formula, system, theory, remark, adsorbate-induced vacuum level shift relative to the adsorbate-free surface [eV]
α-cristobalite SiO2(101) with 4.9 single silanols per nm², "adsorbed product of the step O-H* + CrO2Cl2 → O-CrO2Cl* + HCl, coverage 0.61 per nm²", r2SCAN on r2SCAN+rVV10 geometries, the product may have lower forms, -0.06
fluorinated (-111) face of monoclinic-phase HfO2 carrying 18.3 fluorine atoms per square nanometer, "intact adsorbed acetone, coverage 0.76 per nm²", r2SCAN on r2SCAN+rVV10 geometries, "the surface is metastable, as it has a lower form; a bond of the surface opens", -1.03
"InGaZnO4 (amorphous, 6.9 surface OH per nm²)", "adsorbed product of the step O-MoF5* + H2O → O-MoF4(OH)* + HF (earlier: MoF6 binds at O-H and loses F as HF), coverage 0.86 per nm²", r2SCAN on r2SCAN+rVV10 geometries, "one small patch, and a learned potential made the glass; the surface is metastable, as it has a lower form; the product may have lower forms", 0.46
non-crystalline Si3N4 functionalized with NH2 at 4.3 groups/nm² and NH at 4.3 groups/nm², "intact adsorbed hexafluoroacetylacetone (enol), coverage 0.86 per nm²", r2SCAN on r2SCAN+rVV10 geometries, "one small patch, and a learned potential made the glass; the surface is metastable, as it has a lower form; at best metastable, as a reacted form is lower", 0.37